Computed values

1. electron-attachment-induced SiCl3 loss from gas-phase Si(SiCl3)Cl2 giving SiCl2⁻: CCSD(T)//ωB97X-D3(BJ) (remark: not checked against measurements) reaction threshold energy from thermochemistry at 0 K 0.37 eV
2. Al (space group Fm-3m), Ti-F pair (Ti on Al's site and F off-centre on a vacant Al site), 108-site supercell, 3.52 Å apart, on lattice sites 3.99 Å apart, sharing 2 host neighbours, F beside 3 Al: RPBE on rescaled r2SCAN geometries (remark: the same calculation in r2SCAN missed its lab check on indium's pairs in Cu and Ag; takes r2SCAN's k-mesh correction, which is too large for this functional; may include binding to the vacancy beside F; the interaction reaches far, so further shells and periodic images may matter; may not be converged with the k-mesh) binding energy (positive for attraction) 0.116 eV
3. gaseous Cu(acac)(NH3), name: (acetylacetonato)(ammine)copper: ωB97X-D3(BJ) ZPE 4.115 eV
4. an isolated pair of neutral Si and Hf atoms, lowest electronic state found, relative to the separate atoms: scalar-relativistic ωB97M-V (remark: not checked against measurements; lacks spin-orbit coupling, which matters here) interaction energy at a separation of 1.5 Å 12.07 eV, interaction energy at a separation of 1.6 Å 7.173 eV, interaction energy at a separation of 1.8 Å 1.380 eV, interaction energy at a separation of 2 Å -1.353 eV, interaction energy at a separation of 2.2 Å -2.293 eV
5. wurtzite AlN (space group P63mc), Zr on Al's site, neutral, 1 unpaired electron, averaged over directions: r2SCAN + T-matrix and Boltzmann transport (remark: this method missed its lab check; leaves out scattering by the defect's spin or reorientation; the change in the bonds probably reaches beyond the atoms calculated; the force constants are rough) critical defect concentration for a 10% drop in κ_L at 300 K 1.2e+18 per cm³, critical defect concentration for a 50% drop in κ_L at 300 K 2.4e+19 per cm³
6. (100) 180° domain wall in orthorhombic Pca21 HfO2, with the tetragonal pattern kept and the polar layers shifted by half a cell: LDA on r2SCAN+rVV10 geometries (remark: not checked against measurements; the top may be too high, as the path runs back on itself) DW motion barrier for a uniform one-step displacement of the whole wall, O confined to its cation tetrahedron 16.5 mJ/m²
7. subsurface interstitial H under the Si-terminated PtSi(011) surface, axes b < a < c, 1.3 H atoms/nm², most stable site 2.37 to 4.73 Å deep: rev-vdW-DF2 (remark: this method missed its lab check on pure metals; reference state: run without spin, though it may be magnetic) energy relative to adsorbed H 2.02 eV
8. non-crystalline In-Ga oxide of metal composition In:Ga = 1:5, H atom (neighbours Ga at 1.64 Å (which has 4 O), Ga at 1.83 Å (4 O); nearest O at 2.41 and 2.60 Å) at an O vacancy holding one H (charge 0; as H on metal; the missing O was bonded to 3 Ga; nearest metals Ga at 1.7 Å, Ga at 1.9 Å, Ga at 2.2 Å, In at 3.1 Å and Ga at 3.4 Å): HSE06 on r2SCAN geometries (remark: a learned potential made the glass; this form is never the stable one in HSE06) spin-up minus spin-down s-electron count in the atomic PAW sphere 0.003 electrons
9. N2H4 adsorbed on Si(100)-(2×1), with one OH and one H on each dimer, and every OH on the same side of the row, coverage 0.85 per nm², intact: r2SCAN+rVV10 net atoms-in-molecules (Bader) charge on the adsorbate 0.10 e, ΔE_vac on adsorption -0.58 eV
10. Pt2Si (space group I4/mmm), interstitial Pt, in an open site, not as a dumbbell, lowest such form found: r2SCAN meta-GGA defect relaxation volume (96-site supercell) 14.5 Å3, Bader charge on the interstitial Pt atom -0.40 e
11. gaseous CH3CH2CH2CH3, 10 Pa in 100 Pa of N2: unimolecular rate theory on PBE0-D3(BJ) (remark: the same calculation in ωB97M-V missed its lab check on main-group rates; faster routes may be missing) log10 of an upper bound on the total one-step unimolecular decomposition rate in s⁻¹ at 100 °C -28.6, log10 of an upper bound on the total one-step unimolecular decomposition rate in s⁻¹ at 200 °C -18.2, log10 of an upper bound on the total one-step unimolecular decomposition rate in s⁻¹ at 300 °C -11.4, log10 of an upper bound on the total one-step unimolecular decomposition rate in s⁻¹ at 400 °C -6.7, temperature at which the upper bound on the total single-step unimolecular decomposition rate constant reaches 0.01 s⁻¹ 545 °C
12. surface reaction CHCHCCHC_ads → CHCCHC_ads + CH_ads over Ni(111): r2SCAN+rVV10//rev-vdW-DF2 (remark: not checked against measurements) Δ_rE for separately adsorbed species 0.37 eV